Compound  System  Functional  Remark  Surface density that minimises the energy per adsorbed molecule (3.17, 3.97 and 4.54 compared) [molecules/nm²]
clean ruthenium (0001) surface  ordered monolayer of the sulfonic acid C12H26O3S (R-SO3H → RSO3* + ½ H2, R = dodecyl)  rev-vdW-DF2  this kind of calculation missed its lab check  4.54